How well do first-principles methods describe GdBe13 (Fm-3c)?

Density
- measured: 3.363 g/cm³ (X-ray density)
- calculated, r2SCAN meta-GGA: 3.42 g/cm³
- calculated, r2SCAN+rVV10: 3.43 g/cm³